Compound & Space group & Functional & Result \\
\hline
Fe5 Si3 & Im-3m & r2SCAN meta-GGA & mean Bader basin volume (Fe) 10.4 Å³; mean Bader basin volume (Si) 10.3 Å³ \\
Ag2 Cu3 Zn4 & C2/m & r2SCAN meta-GGA & mean Bader basin volume (Cu) 13.0 Å³; mean Bader basin volume (Ag) 16.8 Å³; mean Bader basin volume (Zn) 12.8 Å³ \\
C14H10N6O4Zn & Cc & r²SCAN+rVV10 & mean Bader basin volume (Zn) 9.1 Å³; mean Bader basin volume (C) 10.4 Å³; mean Bader basin volume (O) 15.8 Å³; mean Bader basin volume (N) 12.6 Å³; mean Bader basin volume (H) 5.6 Å³ \\
Br6 Cs1 Np1 V1 & P312 & r²SCAN+U & mean Bader basin volume (Cs) 40.3 Å³; mean Bader basin volume (Np) 22.3 Å³; mean Bader basin volume (V) 12.7 Å³; mean Bader basin volume (Br) 40.6 Å³ \\